Formula	System	Functional	Remark	Harmonic wavenumber (intensity-weighted mean) [cm-1]
α-cristobalite SiO2(101) with 4.9 Si-CH3 per nm²	band of the umbrella of CH3 bonded to Si (8 modes per cell), 1.6 nm² per periodic cell	rev-vdW-DF2	such values missed their lab check in r2SCAN+rVV10	1251